Task: estimate the r2SCAN+D4 result for a neutral Bi interstitial in Na2LaBiTe4 (P2/m) (32-atom cell, from the pure elements).
Answer: formation energy 2.41 eV

Q: What does PET-OMAD-S (machine-learned potential) give for the (11-20) surface plane of ordered In<sub>0.6</sub>Al<sub>0.4</sub>P<sub>0.8</sub>Sb<sub>0.2</sub> (R3m) (6.2-Å-thick slab)?
A: The surface energy is 0.72 J/m2.

Q: What does LDA give for a neutral N vacancy (site 3 of 3) in Ga2Al2N3P (R3m) (32-atom cell, from the pure elements) (remark: doubtful: it includes the strain energy of another functional's geometry)?
A: The formation energy is 4.19 eV.

Task: estimate the PBEsol result for intermetallic NbFe<sub>4</sub>Rh (F-43m).
Answer: lattice constant a 6.624 Å